Q: What does the study of a defect in DD-RSH-CAM (in r2SCAN's lattice) give for K_{Ba} in monoclinic Ba3PtZrS6 in Cc, #9?
A: The depth of the defect donor level below the conduction band edge (DD-RSH-CAM functional) is 2.12 eV, the defect acceptor level above the VBM (DD-RSH-CAM) is 0.97 eV and the depth of the deepest CTL from the closest band edge (DD-RSH-CAM functional) is 0.97 eV.

Task: estimate the the study of a defect in DD-RSH-CAM (on r2SCAN+rVV10's structures) result for v_{Cl} in trigonal CaCd5As2Cl6 in P-3m1, #164.
Answer: depth of the defect donor level below the conduction band edge (DD-RSH-CAM functional) 0.93 eV, defect acceptor level above the VBM (DD-RSH-CAM) 2.75 eV and DD-RSH-CAM energy separation between the deepest anion vacancy level and the nearer band edge 0.93 eV

Q: What does the study of a defect in DD-RSH-CAM (with r2SCAN's lattice and size correction) give for H_{i} in monoclinic ZnBe2Se3 in Cc, #9?
A: The depth of the defect donor level below the conduction band edge (DD-RSH-CAM functional) is 1.99 eV, the defect acceptor level above the VBM (DD-RSH-CAM) is 1.96 eV, the depth of the deepest CTL from the closest band edge (DD-RSH-CAM functional) is 1.96 eV and the formation energy of interstitial H⁺ with the Fermi level at the valence band maximum (DD-RSH-CAM, H2 gas reference) is 0.62 eV.

Q: What does the study of a defect in DD-RSH-CAM (with r2SCAN's lattice and size correction) give for H_{i} in tetragonal tristrontium silicate in P4/ncc, #130?
A: The depth of the defect donor level below the conduction band edge (DD-RSH-CAM functional) is 2.09 eV, the defect acceptor level above the VBM (DD-RSH-CAM) is 5.29 eV, the depth of the deepest CTL from the closest band edge (DD-RSH-CAM functional) is 2.09 eV and the formation energy of interstitial H⁺ with the Fermi level at the valence band maximum (DD-RSH-CAM, H2 gas reference) is -3.43 eV.